r2SCAN+rVV10 run on unsupported 6-cation-layer HfO2 (010) slab cleaved from the monoclinic P21/c phase, 26 Å² surface cell, 1 HF added to each of the top and bottom faces (remark: not checked against measurements) finished: mean surface M–(μ_2-F) bond distance = 2.10 Å, average Bader charge on surface F atoms bonded to 2 cations = -0.74 e, mean surface M–(μ_2-O) bond distance = 2.00 Å, average Bader charge on surface O atoms bonded to 2 cations = -1.24 e, mean surface M–(μ_3-O) bond distance = 2.13 Å, average Bader charge on surface O atoms bonded to 3 cations = -1.31 e